formula & case & theory & remark & result \\
\hline
α-cristobalite SiO2(101) with 4.9 single silanols per nm² & reaction O-SiH2I* + NH2 → O-SiHI* + NH3 (hydrogen abstraction by a radical; following O-H* + SiH2I2 → O-SiH2I* + HI; the grafted Si is bonded to one O of the surface), 1.63 nm² cell & HSE06-D3(BJ)//r2SCAN+rVV10 & - & theoretical energy gap of the unreacted thin slab including surface states 6.28 eV; slab HOMO energy vs. vacuum before reaction -7.59 eV; slab LUMO energy relative to vacuum before the reaction step -1.31 eV; theoretical transition-state bandgap of the thin slab with surface states included 3.30 eV; theoretical band gap of the thin slab after the reaction step (surface states included, any gas-phase product removed) 2.74 eV; slab HOMO energy vs. vacuum after reaction (any gas-phase product removed) -6.09 eV \\
Si(100)-(2×1), with one H on each dimer atom & reaction Si-H* + SiH3(NSi2H6) → Si-SiH3* + disilazane (ligand exchange on a hydrogen-ended surface), 1.18 nm² cell & HSE06-D3(BJ)//r2SCAN+rVV10 & its k-points omit Γ, so the gap may be too wide & theoretical energy gap of the unreacted thin slab including surface states 2.12 eV; slab HOMO energy vs. vacuum before reaction -5.50 eV; slab LUMO energy relative to vacuum before the reaction step -3.38 eV; theoretical transition-state bandgap of the thin slab with surface states included 1.98 eV; theoretical band gap of the thin slab after the reaction step (surface states included, any gas-phase product removed) 2.13 eV; slab HOMO energy vs. vacuum after reaction (any gas-phase product removed) -5.52 eV \\
β-Si$_3$N$_4$(0001) (NH$_2$: 6.0 nm⁻², NH: 6.0 nm⁻²) & etch step (*N)2(*NH)SiF + NH3(g) → (*N)2SiF(NH2)···*NH2 (NH3 adding across the Si-N back bond (to *NH)), cell area 1.50 nm² & r2SCAN+rVV10 & - & theoretical E$_{gap}$ (thin slab, incl. surface states, before reaction) 3.86 eV; theoretical transition-state bandgap of the thin slab with surface states 3.70 eV; theoretical energy gap E$_g$ of the thin slab with its surface states after reaction, before product desorption 3.65 eV \\